With r²SCAN+rVV10, we obtain for a TaOClI monolayer adopting the NbOI$_2$ structure, bridging Cl and I alternating, metals dimerized across Cl (undisplaced configuration, lattice relaxed independently) (remark: not checked against measurements; it has no polar well) an energy relative to the polar form of 0.0 meV per 8-atom cell. Calculations on 1L-NbOCl$_2$ in the NbOI$_2$-type phase (-1% biaxial, metal displacements within the cell antiparallel, at the polar phase's lattice parameters) with DFT (PBEsol) (remark: not checked against measurements) yield an energy relative to the polar form of 4.9 meV per 8-atom cell.